With r2SCAN+rVV10, we obtain for the etch step CH2F2(g) → CH2F (on 1 As) + F (on 1 Ga) (CH2F2 breaking its C-F bond) on (110) face of GaAs with no preadsorbed species (1.35 nm² cell) a change in the slab's outward dipole per simulation cell on going from the unreacted surface to the saddle point of -0.04 e Å and a change in outward dipole moment per cell from the initial surface to the adsorbed products of -0.25 e Å. Calculations on the reaction O-GaMe2* + OH → O-GaMe(CH2)* + H2O (hydrogen abstraction by a radical; following O-H* + GaMe3 → O-GaMe2* + CH4; the grafted Ga is bonded to one O and one OH of the surface) on (101)-oriented alpha-cristobalite SiO$_{2}$ with a silanol number of 4.9 OH/nm2 (all single silanols) (1.63 nm² cell) with r2SCAN+rVV10 (remark: the saddle may be that of another motion) yield a μ$_{z}$(TS) − μ$_{z}$(initial surface) per cell with z pointing out of the surface of -0.09 e Å. With r2SCAN+rVV10, we obtain for the reaction GeCl3* + H* → GeCl2* + HCl(g) (elimination from an adsorbed fragment; the group's Cl leaves with the other site's H, and its Ge atom bonds to that site) at two bonded surface atoms (Ge-GeCl3 and Ge-H) on otherwise H-passivated Si(110) surface (1.25 nm² cell) an outward dipole moment change Δμ per cell after the reaction step, relative to the surface before it, excluding any gas-phase product of 0.09 e Å. Calculations on the etch step COF2(g) → COF (on 1 O) + F (on 1 Ge) (COF2 breaking its C-F bond) on bare (110) surface of rutile GeO$_{2}$ (1.07 nm² cell) with r2SCAN+rVV10 (remark: sensitive to the slab's thickness) yield a change in outward dipole moment per cell from the initial surface to the adsorbed products of -0.24 e Å. Calculations on the etch step (*Ge)SiF3 + HF(g) → *GeH + SiF4(g) (HF breaking the last Si-Ge back bond) on Ge(111):H (1 H per top Ge) (1.25 nm² cell) with r2SCAN+rVV10 yield a change in the slab's outward dipole per simulation cell on going from the unreacted surface to the saddle point of -0.12 e Å, a Hirshfeld partial charge on the reacting germanium in the transition state of 0.01 e, a Hirshfeld partial charge on the reacting silicon in the transition state of 0.52 e, a Hirshfeld partial charge on the reacting fluorine in the transition state of -0.13 e, a Hirshfeld partial charge on the reacting hydrogen in the transition state of 0.05 e and a change in outward dipole moment per cell after the reaction step and removal of any gaseous product, relative to the surface before the step of 0.27 e Å. Calculations on the reaction SiH2Cl2(g) → SiH2Cl* + Cl* (dissociative adsorption; SiH2Cl goes to the N atom and Cl to the Al atom) at two bonded surface atoms (bare Al and bare N) on clean AlN(10-10) (1.23 nm² cell) with r2SCAN+rVV10 (remark: the path is probably at a poor site) yield a change in the cell's outward dipole with the products adsorbed, from the surface before the step of -0.25 e Å. With r2SCAN+rVV10, we obtain for the reaction NH2* → NH* + H* (decomposition of an adsorbed fragment; the group's H moves to a surface C atom that is bonded to its site) at two bonded surface atoms (C-NH2 and bare C) on otherwise H-covered diamond(110) surface (1.07 nm² cell) a μ$_{z}$(TS) − μ$_{z}$(initial surface) per cell with z pointing out of the surface of -0.14 e Å and a change in the cell's outward dipole with the products adsorbed, from the surface before the step of -0.12 e Å. Calculations on the etch step (*N)SiCl3 + HCl(g) → *NH + SiCl4(g) (HCl breaking the last Si-N back bond; once the site has reacted with 2 HCl) on Cl/NH-terminated β-Si$_{3}$N$_{4}$(0001) (6.0 Cl/nm², 6.0 NH/nm²) (1.50 nm² cell) with r2SCAN+rVV10 (remark: includes the strain of a crowded layer) yield a change in the slab's outward dipole per simulation cell on going from the unreacted surface to the saddle point of -0.06 e Å and a change in outward dipole moment per cell after the reaction step and removal of any gaseous product, relative to the surface before the step of 0.19 e Å.